crystal & space group & method & result \\
\hline
BiGaTe & Cm, no. 8 & HSE06 & calculated E$_{g}$ 0.59 eV \\
MgIrGa & I4mm, no. 107 & r²SCAN & imaginary part of the interband dielectric function at 3 eV 25; imaginary part of the interband dielectric function at 5 eV 13 \\
Ir3Zn8 & C2/m & r²SCAN & Ir 5d projected DOS at the Fermi level (states/eV per Ir atom) 0.32; Zn 3d projected DOS at the Fermi level (states/eV per Zn atom) 0.009 \\
Bi$_{2}$GaAlO$_{6}$ & P2$_{1}$/c, no. 14 & r²SCAN & shear modulus 89.1 GPa; modulus of elasticity 231 GPa; Poisson's coefficient ν 0.30; ρ 9.02 g cm⁻³; bulk modulus 187 GPa; universal elastic anisotropy index 0.31 \\
PdZn3Al12 & P4/mmm & r²SCAN & reflectivity at 450 nm 84 %; reflectivity at 550 nm 83 %; reflectivity at 633 nm 79 %; reflectivity at 650 nm 79 % \\
Cd$_{2}$SeS & I$\bar{4}$2d, no. 122 & r²SCAN+rVV10 & second-order elastic constant C$_{11}$ 69.3 GPa; second-order elastic constant C$_{12}$ 52.9 GPa; second-order elastic constant C$_{13}$ 53.0 GPa; second-order elastic constant C$_{33}$ 69.3 GPa; second-order elastic constant C$_{44}$ 23.2 GPa; second-order elastic constant C$_{66}$ 22.8 GPa \\
YPt$_{2}$In$_{7}$ & I4/mmm, no. 139 & r²SCAN & imaginary part of the interband dielectric function at 0.5 eV 55; imaginary part of the interband dielectric function at 0.75 eV 37; imaginary part of the interband dielectric function at 1 eV 33; imaginary part of the interband dielectric function at 1.25 eV 29; imaginary part of the interband dielectric function at 1.5 eV 29; imaginary part of the interband dielectric function at 2 eV 26 \\
HgZn$_{3}$Se$_{4}$ & Pmn2$_{1}$, no. 31 & r²SCAN+rVV10 shifted to the HSE06 gap & long-wavelength refractive index 2.60; optical permittivity ε$_{opt}$ 6.76; refractive index at 589 nm 2.86; Δn (long-wavelength limit) 0.032; birefringence Δn at 589 nm 0.080; absorption threshold for vertical transitions at α = 1 μm⁻¹ 1.76 eV \\
CeMn₄S₈ & R-3m, #166 & r²SCAN & number of electrons in occupied 5d states per Ce atom 1.9; number of electrons in occupied 4f states per Ce atom 1.1; centre of gravity of the occupied Ce 4f states with respect to the Fermi energy -1.18 eV; number of electrons in occupied 3d states per Mn atom 5.3; centre of gravity of the occupied Mn 3d states with respect to the Fermi energy -3.55 eV; number of electrons in occupied 3p states per S atom 4.7 \\
NaCuSnCl$_{6}$ & P$\bar{3}$1c, no. 163 & r²SCAN+rVV10 & Bader volume averaged over Na sites 9.3 Å³; Bader volume averaged over Cu sites 11.9 Å³; Bader volume averaged over Sn sites 12.7 Å³; Bader volume averaged over Cl sites 29.4 Å³ \\
Ba$_{3}$Si$_{2}$B$_{6}$O$_{16}$ & P$\bar{1}$, no. 2 & r²SCAN & bulk modulus 84.5 GPa \\
BaAgRhF$_{6}$ & P312, no. 149 & r²SCAN & K$_{0}$ 53 GPa \\
Pb2MnSnCl8 & P2/m & r²SCAN+U+rVV10 & CBM effective mass 1.20 mₑ \\
TlCr2V3S8 & Cm & r²SCAN & Tl-site V$_{zz}$ -4.56 ×10²¹ V/m²; (V$_{xx}$ − V$_{yy}$)/V$_{zz}$ at the Tl site 0.13 \\
LaAgAu$_{2}$Ga$_{2}$ & P$\bar{3}$m1, no. 164 & r²SCAN & closest Au–Ga contact distance 2.58 Å; closest Ag–Ga contact distance 2.92 Å; closest La–Au contact distance 3.31 Å \\
Ag$_{2}$F$_{3}$ & R$\bar{3}$c, no. 167 & r²SCAN & Curie point 239 K; T$_{ord}$ (mean field) 312 K; T$_{CW}$ 312 K; magnon band width 741 meV \\